crystal & symmetry & system & method & remark & result \\
\hline
HfO2 & Pca21 & pair made of a silicon atom occupying a hafnium lattice site and a fluorine atom occupying an oxygen lattice site, charge 0, spin 1/2, on the O site with 3 Hf at a mean 2.10 Å, about C1 symmetry, nucleus: O with 3 Hf at 2.06 to 2.11 Å, 3.0 Å from the atom with the most spin & HSE06 & this charge is never the stable one; the electron may be partly the host's own & isotropic ¹⁷O hyperfine coupling a -29.1 MHz; axial ¹⁷O hyperfine coupling b (A∥ = a + 2b) -3.71 MHz; quadrupole coupling eQVzz/h of ¹⁷O 1.53 MHz; field-gradient asymmetry η 0.51; net spin on the atom (in its Voronoi cell) 0.049 electrons; net s spin on the atom (in its PAW sphere) 0.003 electrons \\
HfZrO4 & Pc & Al on Hf's site next to Y on Hf's site, polar orthorhombic phase, Hf and Zr in alternate (001) planes, charge -1, spin 1/2, about C1 symmetry, nucleus: O with 1 Al at 1.99 Å, 1 Hf at 2.06 Å, 1 Zr at 2.21 Å and 1 O at 2.29 Å, 2.29 Å from the atom with the most spin & PBEsol on HSE06 geometries & this charge is never the stable one & isotropic ¹⁷O hyperfine coupling a -36.9 MHz; axial ¹⁷O hyperfine coupling b (A∥ = a + 2b) -46.0 MHz; quadrupole coupling eQVzz/h of ¹⁷O -3.77 MHz; net spin on the atom (in its Voronoi cell) 0.295 electrons \\
β-Ga2O3 & C2/m & pair made of an iron atom occupying a gallium lattice site and a beryllium atom occupying a gallium lattice site, charge -1, spin 5/2, on the Ga site with 4 O at a mean 1.84 Å and the Ga site with 6 O at a mean 2.00 Å, about C1 symmetry, nucleus: O with 3 Ga at 1.87 to 2.08 Å and 1 Fe at 2.13 Å, 2.13 Å from the atom with the most spin & HSE06 & - & isotropic ¹⁷O hyperfine coupling a -9.31 MHz; axial ¹⁷O hyperfine coupling b (A∥ = a + 2b) -2.50 MHz; quadrupole coupling eQVzz/h of ¹⁷O -3.00 MHz; field-gradient asymmetry η 0.53; net spin on the atom (in its Voronoi cell) 0.067 electrons; net s spin on the atom (in its PAW sphere) 0.006 electrons \\
quartz-type GeO2 & - & pair made of a fluorine atom occupying an oxygen lattice site and a fluorine atom occupying an oxygen lattice site, charge -1, spin 1/2, about C1 symmetry, nucleus: O with 2 Ge at 1.72 to 1.82 Å, 1.82 Å from the atom with the most spin, the lower in isotropic coupling's size of 2 such & DD-PBE0 on HSE06 geometries & this charge is never the stable one & isotropic ¹⁷O hyperfine coupling a -85.8 MHz; axial ¹⁷O hyperfine coupling b (A∥ = a + 2b) -8.73 MHz; quadrupole coupling eQVzz/h of ¹⁷O -7.22 MHz; net spin on the atom (in its Voronoi cell) 0.058 electrons \\
cubic In2O3 & - & pair made of a gallium atom occupying an indium lattice site and a gallium atom occupying an indium lattice site, charge +1, spin 1/2, on the In site with 6 O at a mean 2.18 Å and the In site with 6 O at a mean 2.19 Å, about C1 symmetry, nucleus: O with 4 In at 2.13 to 2.27 Å, 2.65 Å from the atom with the most spin & HSE06 & - & isotropic ¹⁷O hyperfine coupling a -11.3 MHz; axial ¹⁷O hyperfine coupling b (A∥ = a + 2b) -13.8 MHz; quadrupole coupling eQVzz/h of ¹⁷O -1.27 MHz; field-gradient asymmetry η 0.49; net spin on the atom (in its Voronoi cell) 0.076 electrons; net s spin on the atom (in its PAW sphere) 0.002 electrons \\
tetragonal SrTiO3 & - & osmium atom occupying a titanium lattice site, charge +2, spin 1, about C1 symmetry, nucleus: O with 1 Os at 1.88 Å, 1 Ti at 2.12 Å and 2 Sr at 2.71 to 2.79 Å, 1.88 Å from the atom with the most spin, mean of 2 alike & r2SCAN on HSE06 geometries & some of the distortion may be the host's own; in a test radical the isotropic part was over 25% off the all-electron value & isotropic ¹⁷O hyperfine coupling a -5.25 MHz; axial ¹⁷O hyperfine coupling b (A∥ = a + 2b) -8.21 MHz \\
monoclinic ZrO2 & - & molybdenum atom occupying a zirconium lattice site, charge 0, spin 1, about C1 symmetry, nucleus: O with 1 Mo at 2.05 Å and 2 Zr at 2.06 to 2.13 Å, 2.05 Å from the atom with the most spin & PBEsol on HSE06 geometries & - & isotropic ¹⁷O hyperfine coupling a 2.74 MHz; axial ¹⁷O hyperfine coupling b (A∥ = a + 2b) -2.89 MHz; quadrupole coupling eQVzz/h of ¹⁷O -2.74 MHz; net spin on the atom (in its Voronoi cell) 0.083 electrons \\
hafnon (HfSiO4) & - & silicon vacancy, charge +2, spin 2, about Cs symmetry, nucleus: O with 1 Si at 1.86 Å and 2 Hf at 2.28 to 2.30 Å, 4.56 Å from the atom with the most spin, mean of 2 alike & HSE06 & a lower, rearranged state exists; the state is in doubt & isotropic ¹⁷O hyperfine coupling a -12.7 MHz; axial ¹⁷O hyperfine coupling b (A∥ = a + 2b) -31.6 MHz; quadrupole coupling eQVzz/h of ¹⁷O -13.0 MHz; field-gradient asymmetry η 0.35; net spin on the atom (in its Voronoi cell) 0.837 electrons; net s spin on the atom (in its PAW sphere) 0.013 electrons \\
alpha-quartz SiO2 & P3221 & pair made of a sulfur atom occupying an oxygen lattice site and a magnesium atom occupying a silicon lattice site, charge +1, spin 1/2, about C1 symmetry, nucleus: O with 1 Si at 1.59 Å and 1 Mg at 1.86 Å, 2.53 Å from the atom with the most spin & PBEsol on HSE06 geometries & this charge is never the stable one & isotropic ¹⁷O hyperfine coupling a -39.6 MHz; axial ¹⁷O hyperfine coupling b (A∥ = a + 2b) -22.3 MHz; quadrupole coupling eQVzz/h of ¹⁷O 2.63 MHz; net spin on the atom (in its Voronoi cell) 0.145 electrons \\
α-Al2O3 & - & pair made of a gallium atom occupying an aluminum lattice site and a carbon atom occupying an oxygen lattice site, charge +1, spin 1/2, about C1 symmetry, nucleus: O with 3 Al at 1.81 to 1.98 Å and 1 Ga at 2.08 Å, 2.56 Å from the atom with the most spin & PBEsol on HSE06 geometries & this charge is never the stable one & isotropic ¹⁷O hyperfine coupling a -15.4 MHz; axial ¹⁷O hyperfine coupling b (A∥ = a + 2b) -12.0 MHz; quadrupole coupling eQVzz/h of ¹⁷O 2.27 MHz; net spin on the atom (in its Voronoi cell) 0.072 electrons \\
periclase (MgO) & - & pair made of a nitrogen atom occupying an oxygen lattice site and a fluorine atom occupying an oxygen lattice site, charge +1, spin 1/2, about C2 symmetry, nucleus: O with 6 Mg at 2.08 to 2.15 Å, 2.92 Å from the atom with the most spin, mean of 2 alike & PBEsol on HSE06 geometries & - & isotropic ¹⁷O hyperfine coupling a -5.01 MHz; axial ¹⁷O hyperfine coupling b (A∥ = a + 2b) -7.17 MHz; quadrupole coupling eQVzz/h of ¹⁷O -0.55 MHz; net spin on the atom (in its Voronoi cell) 0.043 electrons \\
A-La2O3 & - & pair made of an oxygen vacancy and a hafnium atom occupying a lanthanum lattice site, charge 0, spin 1/2, on the O site with 4 La at a mean 2.39 Å, about Cs symmetry, nucleus: O with 1 Hf at 2.04 Å and 3 La at 2.38 to 2.47 Å, 2.45 Å from the atom with the most spin, mean of 2 alike & PBEsol on HSE06 geometries & this charge is never the stable one & isotropic ¹⁷O hyperfine coupling a 0.10 MHz; axial ¹⁷O hyperfine coupling b (A∥ = a + 2b) -3.08 MHz; net spin on the atom (in its Voronoi cell) 0.044 electrons \\
wurtzite ZnO & P63mc & Cu on Zn's site next to Li on Zn's site, charge -1, spin 1/2, about Cs symmetry, nucleus: O with 3 Zn at 1.96 to 1.97 Å and 1 Cu at 2.01 Å, 2.01 Å from the atom with the most spin, mean of 2 alike & PBEsol on HSE06 geometries & - & isotropic ¹⁷O hyperfine coupling a -10.9 MHz; axial ¹⁷O hyperfine coupling b (A∥ = a + 2b) -9.98 MHz; net spin on the atom (in its Voronoi cell) 0.059 electrons \\
rutile TiO2 & P42/mnm & silver atom occupying a titanium lattice site, charge 0, spin 1/2, about D2h symmetry, nucleus: O with 3 Ti at 1.95 to 1.97 Å, 4.54 Å from the atom with the most spin, mean of 2 alike & DD-PBE0 on HSE06 geometries & this charge is never the stable one & isotropic ¹⁷O hyperfine coupling a -5.18 MHz; axial ¹⁷O hyperfine coupling b (A∥ = a + 2b) -1.74 MHz; quadrupole coupling eQVzz/h of ¹⁷O 1.38 MHz; net spin on the atom (in its Voronoi cell) 0.011 electrons \\
rutile SnO2 & P42/mnm & Tc on Sn's site, charge +2, spin 1/2, about D2h symmetry, nucleus: O with 1 Tc at 1.89 Å and 2 Sn at 2.21 Å, 1.89 Å from the atom with the most spin, mean of 2 alike & PBEsol on HSE06 geometries & - & isotropic ¹⁷O hyperfine coupling a 0.86 MHz; axial ¹⁷O hyperfine coupling b (A∥ = a + 2b) 1.67 MHz; quadrupole coupling eQVzz/h of ¹⁷O 2.72 MHz; net spin on the atom (in its Voronoi cell) -0.013 electrons \\
cubic Y2O3 & Ia-3 & scandium atom occupying an yttrium lattice site, charge +1, spin 1/2, on the Y site with 6 O at a mean 2.28 Å, about C1 symmetry, nucleus: O with 4 Y at 2.22 to 2.40 Å, 2.88 Å from the atom with the most spin & DD-PBE0 on HSE06 geometries & - & isotropic ¹⁷O hyperfine coupling a -13.0 MHz; axial ¹⁷O hyperfine coupling b (A∥ = a + 2b) -13.3 MHz; quadrupole coupling eQVzz/h of ¹⁷O -1.46 MHz; net spin on the atom (in its Voronoi cell) 0.077 electrons \\